Task: estimate the CCSD(T)//ωB97X-D3(BJ) result for S⁻ formation from gas-phase InS by electron attachment with loss of atomic In (remark: not checked against measurements).
Answer: thermodynamic energy threshold E$_{thr}$ at 0 K 0.96 eV

Task: estimate the B2GP-PLYP-D3(BJ)//ωB97X-D3(BJ) result for the gas-phase dissociative ionization e⁻ + SrMe2 → SrMe + CH3⁺ + 2 e⁻ (remark: not checked against measurements).
Answer: thermodynamic energy threshold E$_{thr}$ at 0 K 11.65 eV

Q: What does PBE0-D3(BJ)//ωB97X-D3(BJ) give for the gas-phase dissociative electron attachment e⁻ + YCl3(NH3) → YCl2(NH3) + Cl⁻ (remark: not checked against measurements)?
A: The thermodynamic energy threshold E$_{thr}$ at 0 K is 2.08 eV.

Q: What does B2GP-PLYP-D3(BJ)//ωB97X-D3(BJ) give for the gas-phase ion-pair formation e⁻ + V(O)Me2 → V(O)Me⁺ + CH3⁻ + e⁻ (remark: not checked against measurements)?
A: The thermodynamic energy threshold E$_{thr}$ at 0 K is 10.17 eV.

Task: estimate the r²SCAN-D4//ωB97X-D3(BJ) result for the gas-phase ion-pair formation e⁻ + 2-C4F8 → CF3CFCCF3⁺ (rearranged) + F⁻ + e⁻ (parent molecule: (E)-octafluoro-2-butene) (remark: not checked against measurements).
Answer: thermodynamic energy threshold E$_{thr}$ at 0 K 9.72 eV

Task: estimate the B2GP-PLYP-D3(BJ)//ωB97X-D3(BJ) result for the gas-phase dissociative electron attachment e⁻ + dioxane → C4H7O2 (SMILES [CH]1COCCO1) + H⁻ (parent molecule: 1,4-dioxane) (remark: not checked against measurements).
Answer: thermodynamic energy threshold E$_{thr}$ at 0 K 3.51 eV

Q: What does r²SCAN-D4//ωB97X-D3(BJ) give for the gas-phase ion-pair formation e⁻ + SiH(OEt) → SiH⁻ + OEt⁺ (rearranged) + e⁻ (remark: not checked against measurements)?
A: The thermodynamic energy threshold E$_{thr}$ at 0 K is 9.37 eV.

Task: estimate the B2GP-PLYP-D3(BJ)//ωB97X-D3(BJ) result for the F⁻ + CF$_3$CFC(O)CF(CF$_3$)$_2$⁺ (rearranged) ion-pair channel of gas-phase C$_6$F$_{12}$O under electron impact (parent molecule: perfluoro(2-methyl-3-pentanone)) (remark: not checked against measurements).
Answer: thermodynamic energy threshold E$_{thr}$ at 0 K 10.56 eV

Task: estimate the B2GP-PLYP-D3(BJ)//ωB97X-D3(BJ) result for dissociative attachment of a free electron to an isolated BiI molecule to form Bi⁻ and I (remark: not checked against measurements).
Answer: thermodynamic energy threshold E$_{thr}$ at 0 K 1.13 eV

Task: estimate the ωB97M-V//ωB97X-D3(BJ) result for dissociative electron capture by gaseous Ti(GeH$_3$)Cl$_3$ to give Ti(GeH$_3$)Cl$_2$ + Cl⁻ (remark: not checked against measurements).
Answer: thermodynamic energy threshold E$_{thr}$ at 0 K 0.48 eV

Q: What does B2GP-PLYP-D3(BJ)//ωB97X-D3(BJ) give for dissociative electron capture by gaseous OsO$_2$Cl$_2$ to give OsOCl$_2$ + O⁻ (remark: not checked against measurements)?
A: The thermodynamic energy threshold E$_{thr}$ at 0 K is 3.57 eV.

Q: What does r²SCAN-D4//ωB97X-D3(BJ) give for the reaction SiH$_3$(NCO)(g) + e⁻ → SiH$_2$(NCO)⁺(g) + H⁻(g) + e⁻ (remark: not checked against measurements)?
A: The thermodynamic energy threshold E$_{thr}$ at 0 K is 10.76 eV.